- H-covered AlN(0001)-2×2 with N adatoms, reaction Mg(C5H5)2(g) + H* → MgC5H5* + C5H6(g) (exchange with a surface group; the molecule's C atom bonds to the surface group's H atom, and the rest of the molecule stays on the surface) at a surface N adatom, 1.00 nm² cell: RPBE//r2SCAN+rVV10 (remark: not checked against measurements; a higher saddle may lie on the way; the saddle covers only a later part of the step) activation barrier (from the start of the path) 0.98 eV, transition-state energy (relative to the separated reactants) 1.98 eV, reverse barrier (from the adsorbed products) 0.86 eV, overall barrier (largest rise from any state to a later one, desorption included) 1.98 eV